Calculations on Sr3TeSe2 (space group Immm, No. 71) with r²SCAN with spin–orbit coupling yield a depth of the split-off band below the valence-band maximum of 0.60 eV, a spin splitting of the valence band of 0.00 meV, a linear-in-k valence-band spin-splitting parameter of 0.00 eV Å, a CB spin splitting of 0.00 meV and a linear spin-splitting coefficient of the conduction band of 0.00 eV Å.
With r²SCAN with spin–orbit coupling, we obtain for Zn3In2Se6 (space group R3, No. 146) a depth of the split-off band below the valence-band maximum of 0.35 eV, a spin splitting of the valence band of 6 meV, a linear-in-k valence-band spin-splitting parameter of 0.21 eV Å and a CB spin splitting of 0.00 meV.